{"formula": "fcc Au(110)/cubic Sc₄C₃(110) Schottky contact", "xc": "r²SCAN+rVV10 with HSE06 band edges", "remark": "this method failed a lab check: a barrier's change between two metals on one substrate", "electron barrier [eV]": 0.993, "hole barrier [eV]": -0.0239}
{"formula": "β-W(100)/monoclinic InTaO₄(010) Schottky contact", "xc": "r²SCAN+rVV10 with HSE06 band edges", "remark": "this method failed a lab check: a barrier's change between two metals on one substrate", "electron barrier [eV]": 1.56, "hole barrier [eV]": 3.80}
{"formula": "tetragonal La₂O₂Te(103)/cubic ScNiSb(110), lattice match 2", "xc": "r²SCAN+rVV10", "work of separation [J/m²]": 0.985, "shortest distance across [Å]": 2.02, "interface dipole [eV]": -0.939}
{"formula": "wurtz-stannite Cu₂CdSiS₄(010)/trigonal Mg₃Nb₆O₁₁(101̄0) stack", "xc": "r²SCAN+rVV10 with HSE06 band edges", "valence offset (film less substrate) [eV]": -1.83, "conduction offset (film less substrate) [eV]": -0.651}